- an O vacancy with added F near the interface of amorphous HfO2 on amorphous Al2O3, 1.9 Å into the amorphous HfO2 from interface 1: HISS (remark: one site in one model; the defect moves or rebonds away from this site; a lower structure may be missing; a nearby site is lower; a lower state of another sort isn't counted; not checked against measurements) passivation reaction energy (negative if exothermic) exchanging atoms with F2 molecules (Fermi level at mid-gap of amorphous HfO2) -3.52 eV, passivation reaction energy (negative if exothermic) from HF, releasing 1/2 H2 (Fermi level at mid-gap of amorphous HfO2) -0.48 eV
- O-vacancy–2H complex near the interface of a HfO2 overlayer on Ge(001), located 0.4 Å into the amorphous HfO2 film from interface 1, the upper (001) germanium surface: HSE06 (remark: one site in one model; a metastable level; includes a wider rearrangement of the stack; its rebonding leaves an atom further out short of a bond; this method missed its lab check) transition level above valence band of Ge (-1/-2) 0.60 eV
- 1.3×10²¹ cm⁻³ Tl-doped SiC (polytype 4H, P63mc, C-site dopant fraction 2.78%), neutral dopant in a periodic supercell, hexagonal site with 4 Si neighbors, undoped r2SCAN lattice parameters, 3m site symmetry, without SOC: HSE06 on r2SCAN geometries (remark: not checked against measurements; another form is close in energy, and other methods may prefer it) magnetic moment per dopant 1 μB, magnetic moment on Tl 0.21 μB, magnetic moment on Tl's neighbors 0.19 μB
- hexagonal tantalum disilicide (P6222), self-supporting film (orientation (10-10), thickness 0.37 nm), 5 atomic planes, both surfaces truncated at the Si plane 0.66 Å above the next Si plane: PBEsol on rescaled r2SCAN geometries density of states at the Fermi level 0.511 states/(eV atom)
- a-In–Ga–Zn–O with cation ratio In:Ga:Zn = 2:1:3, O atom (bonded to 2 In and 2 Zn at 1.97 to 2.23 Å), quenched structure 5, no defects: r²SCAN (remark: such values missed their lab check; a learned potential made the glass; the sign means little, as η is near 1) quadrupole coupling C_Q of ¹⁷O -1.08 MHz, field-gradient asymmetry η 1
- O vacancy with Mg in place of Hf beside it near the interface of amorphous HfO2 on amorphous SiO2, a-HfO2 side of interface 1, d = 1.2 Å: HSE06 (remark: one site in one model) net spin moment (charge state -1) 1 μB, largest Hirshfeld spin of one atom, on Hf (charge state -1) 0.34 μB
- HZO (Cmmm), Ta_{Hf}: HSE06 (remark: spin-orbit coupling matters here, and is left out; less sure for a partly filled d or f shell; a charge may not be stable; the carriers may be the host's own; the host's gap may be too narrow; this method missed its lab check) transition level below conduction band (0/-3) 0.22 eV
- cubic OsAl intermetallic (Pm-3m), vacancy-mediated migration of Pd, replacing aluminum, with an aluminum-site vacancy as its partner: r²SCAN Bader charge of Pd (at the transition state) -1.09 e, magnetic moment of Pd (at the transition state) 0 μB, relaxation volume (at the transition state) 6.4 Å³, shortest Pd-Al distance (at the transition state) 2.58 Å, shortest Pd-Os distance (at the transition state) 2.67 Å